| Compound | Space group | Case | Functional | Remark | Result |
|---|---|---|---|---|---|
| Cd3SeC3 | P-6m2 | - | PBEsol | - | N(E) within ~0.2 eV of E_F 0.304 states/eV per atom |
| TiVGe (titanium vanadium germanide) | I4/mmm | uniaxial strain ∥ [100]: +1% | LDA | - | N(E) within ~0.2 eV of E_F 0.600 states/eV per atom |
| Cu-Zn-Ga compound Cu6ZnGa | P-6m2 | - | SCAN+rVV10 | - | N(E) within ~0.2 eV of E_F 0.271 states/eV per atom |
| niobium tetrafluoride (NbF4) | I4/mmm | - | r2SCAN+rVV10 | - | N(E) within ~0.2 eV of E_F 0.457 states/eV per atom |
| BaPdCuSi (barium palladium copper silicide) | R3m | - | WC | - | N(E) within ~0.2 eV of E_F 0.442 states/eV per atom; average Fermi velocity 6.015 10⁵ m/s |
| LaCoBN | P4/nmm | - | r2SCAN+rVV10 | doubtful: the average over energy may be far from the value at the Fermi level itself, and can even change the other way | N(E) within ~0.2 eV of E_F 0.221 states/eV per atom |
| HfZr2O | Cmmm | - | PBEsol | - | N(E) within ~0.2 eV of E_F 0.423 states/eV per atom; average Fermi velocity 4.365 10⁵ m/s; G_VRH 78.96 GPa; Hill-averaged Young's modulus 199.5 GPa; Drude ħω_p (rms average over x, y and z) 3.923 eV; direction-averaged ρλ 16.82 10⁻¹⁶ Ω m² |
| Ga4N3Sb | P3m1 | - | r²SCAN | - | N(E) within ~0.2 eV of E_F 0.117 states/eV per atom |
| ZrVSe4 | C2/m | - | HSE06 | - | N(E) within ~0.2 eV of E_F 0.276 states/eV per atom; spin polarization near the Fermi level 52.18 %; maximum local spin moment 1.663 μB |
| MgTi2B6 | P6/mmm | on the lattice of MgSc2B6 | r2SCAN+SOC | - | N(E) within ~0.2 eV of E_F 0.245 states/eV per atom |
| V3Mo3Ge2 (vanadium molybdenum germanide) | R32 | - | LDA | - | N(E) within ~0.2 eV of E_F 0.409 states/eV per atom |
| TaPd3 | I4/mmm | on the lattice of TaNi3 | PBEsol | - | N(E) within ~0.2 eV of E_F 0.288 states/eV per atom; average Fermi velocity 6.249 10⁵ m/s; Drude ħω_p (rms average over x, y and z) 5.228 eV; intraband plasma frequency ω_p (E ∥ ab) 5.450 eV; c-axis unscreened plasma energy 4.754 eV; direction-averaged ρλ 12.67 10⁻¹⁶ Ω m² |